formula, symmetry, system, method, result
RuNi2AgAl4, P4/mmm, -, SCAN, DOS within ~0.2 eV of EF 0.433 states/eV per atom
TiMo₃CN₃, No. 221, constrained to the TiNb₃CN₃ lattice, r2SCAN, DOS within ~0.2 eV of EF 0.628 states/eV per atom
PtPd3Ge2Si2, Amm2, -, r2SCAN, DOS within ~0.2 eV of EF 0.201 states/eV per atom
Ti₃ReNi₂, No. 123, "uniaxial ε_[100] = +3%, ε⊥ = 0", r2SCAN, DOS within ~0.2 eV of EF 1.058 states/eV per atom; strain-induced change in total energy 10.69 meV/atom; uniaxial tensile stress (negative in compression) 8.016 GPa